Calculated properties

O dangling bond (backed by one Hf) with added H near the interface of amorphous HfO2 on monolayer WSe2, z = 1.3 Å into amorphous HfO₂, with z = 0 at interface 1 | r2SCAN+rVV10 (remark: one site in one model; a lower structure may be missing; not checked against measurements) | binding energy (positive if bound) relative to interstitial H 5.3 Å into the amorphous HfO2 (Fermi level at the VBM of monolayer WSe2): 2.34 eV | binding energy (positive if bound) relative to interstitial H 5.3 Å into the amorphous HfO2 (Fermi level at mid-gap of monolayer WSe2): 2.34 eV | binding energy (positive if bound) relative to interstitial H 5.3 Å into the amorphous HfO2 (Fermi level at the CBM of monolayer WSe2): 2.06 eV